First-principles data

Compound & Symmetry & System & Functional & Remark & Result \\
\hline
hexagonal Pt2B & P63/mmc & Se dopant on a B site, 1 in 8 & vdW-DF2 & - & density of electronic states g(E) within roughly 0.4 eV on either side of the Fermi level 0.490 states/eV per atom \\
monoclinic LaY2Ga3N6 & C2 & - & DFT-r2SCAN & - & average volume per atom 14 A^3/atom \\
rhombohedral BaAgZn2(11-20) surface & R-3m & 9.0 Å film & MS-PBEl & doubtful: it includes the strain energy of another functional's geometry & γ_surf 0.6 J m-2 \\
tetragonal Fr2AsOF5 & I4mm & neutral Fr vacancy, 36-atom cell, from the pure elements & DFT-r2SCAN & - & formation energy 5.5 eV \\
orthorhombic ordered CdSe0.5S0.5 & Cmmm & - & Stillinger-Weber (force field) & - & modulus of rigidity (Hill average) 27.54 GPa; isotropic Young's modulus in the Voigt–Reuss–Hill (VRH) scheme 71.17 GPa; energy of mixing ΔE_mix (reference states: CdSe and CdS, both in space group P42/mnm) 2.794 meV atom⁻¹; polycrystalline Poisson's ratio ν (Hill average) 0.292; longitudinal wave velocity of the polycrystalline aggregate 4.394 km s⁻¹; S-wave velocity of the polycrystalline material 2.381 km s⁻¹ \\
monoclinic ordered PbS0.625Se0.125Te0.25 & P2/m & - & DFT-r2SCAN & - & cell length a 7.525 Å; b lattice parameter 4.347 Å; lattice constant c 14.40 Å \\
MgCdZn2SeS3 & Cm & - & DFT-PBEsol & - & theoretical energy gap 1.1 eV \\
tetragonal AuCu8(101) surface & I4/mmm & 9.9 Å film & DFT-HSE06 & doubtful: it includes the strain energy of another functional's geometry & γ_surf 1.4 J m-2 \\
NaAcTe2 & - & slab cut parallel to the (11-20) plane, about 9 Å thick ({110} on the underlying cubic axes) & HSEsol & - & theoretical energy gap 2.3 eV \\
rutile molybdenum(IV) oxide & - & - & DFT-r2SCAN & - & magnetic moment per atom 0.7 Bohr magnetons per atom \\
monoclinic InAl5As5Sb & Cm & neutral As vacancy (site 2 of 5), 36-atom cell, from the pure elements & revTPSS & doubtful: it includes the strain energy of another functional's geometry & formation energy 3.2 eV \\
monoclinic CuGeSiP3 & Cm & - & BEEF-vdW & doubtful: it includes the strain energy of another functional's geometry & formation energy -0.1 eV per atom \\
monoclinic Hf2ZrS2Se4 & C2/m & two-dimensional structure, 1 layer & r2SCAN+D3(BJ) & - & electron affinity (EA) 5.1 eV \\
monoclinic Ag2NiCr2Se6 & C2/m & neutral Se vacancy (site 2 of 2), 33-atom cell & DFT-HSE06 & - & net magnetic moment of the simulation cell (spin only) 0.741 μ_B; maximum spin magnetic moment on a single atom 3.225 μ_B \\
Sc2Pt2Ga & - & (100) film, about 8 Å thick (on the ordered crystal's own axes), with In for the outermost Ga & DFT-PBEsol & - & average nearest-neighbour interatomic distance 2.626 Å; thickness d from the bottommost to the topmost atom 7.206 Å; nearest-neighbour separation between a substitutional atom and the host film 2.874 Å \\
tetragonal Rh3Ni4(001) surface & I4/mmm & 12.2 Å film & r2SCAN+rVV10 & doubtful: it includes the strain energy of another functional's geometry & γ_surf 2.8 J m-2 \\
monoclinic indium tribromide & C2/m & two-dimensional structure, 3 layers & GW (G0W0 from PBEsol) & - & theoretical E_g (direct) 4.810 eV \\
orthorhombic FeCoNi3(001) surface & Cmcm & 13.9 Å film & DFT (LDA) & doubtful: it includes the strain energy of another functional's geometry & γ_surf 3.2 J m-2 \\
Hf3Ge2 & P4/mbm & Au substituting for Ge, 1 in 12 & DFT-r2SCAN & - & density of electronic states g(E) within roughly 0.4 eV on either side of the Fermi level 0.637 states/eV per atom \\
tetragonal Au6CuIn2(001) surface & P42/mnm & 4.0 Å film & HISS & doubtful & density of electronic states g(E) within roughly 0.2 eV on either side of the Fermi level 0.388 states/eV per atom \\
monoclinic MnFeB8 & P2/m & - & DFT-r2SCAN & - & magnetic moment per atom 0.1 Bohr magnetons per atom \\
rhombohedral ordered Mg0.25Zn0.75Rh & R-3m & - & DFT-r2SCAN & - & cell length a 4.255 Å; lattice constant c 20.83 Å; theoretical density 9.640 g cm⁻³; average nearest-neighbour interatomic distance 2.577 Å; shortest interatomic distance d_min 2.556 Å \\
tetragonal SrPdAuSi2 & I-4m2 & - & DFT-HSE06 & doubtful: it includes the strain energy of another functional's geometry & formation energy -0.6 eV per atom \\
Ti2Bi & I4/mmm & (100) surface, 10.2 Å film & DFT-r2SCAN & - & γ_surf 1.4 J m-2 \\